compound & space group & case & functional & bulk modulus [GPa] & experiment \\
\hline
HfSSe & P3m1, #156 & - & PBE+D3(BJ) & 38 & - \\
TaNb$_{2}$C$_{3}$ & C2/m, #12 & ordered, space group C2/m & PET-OMat-S (machine-learned potential) & 295 & - \\
In$_{6}$AlN$_{7}$ & I$\bar{4}$m2, #119 & - & PET-OMAD-S (machine-learned potential) & 139 & - \\
face-centered cubic rhenium & - & - & PET-OMAD-S (machine-learned potential) & 368 & Re (phase not stated): bulk modulus = 372 GPa (measurement temperature between 1 and 300 K) \\
wurtzite cadmium telluride & - & - & bond-order (force field) & 37 & CdTe (zincblende, F-43m): bulk modulus = 42.4 GPa \\
Ge$_{3}$C & P$\bar{4}$m2, #115 & - & PET-OMAD-S (machine-learned potential) & 103 & - \\
Ba$_{3}$TaPb$_{2}$O$_{9}$ & P4/mmm, #123 & - & SevenNet-l3i5 (machine-learned potential) & 106 & - \\
Mg3CdO4 & Pm-3m & - & LDA & 168 & - \\
Mg$_{2}$Pb (magnesium plumbide) & Fm$\bar{3}$m, #225 & - & LDA & 42 & bulk modulus = 38.6 GPa (Voigt average from measured stiffnesses) \\
Al$_{3}$InN$_{4}$ & I4/mmm, #139 & - & GGA-PBEsol & 234 & - \\
wurtzite gallium nitride & - & - & LDA & 203 & bulk modulus = 188 GPa (hexagonal) \\
TiSiC$_{2}$ & P3m1, #156 & - & LDA & 185 & - \\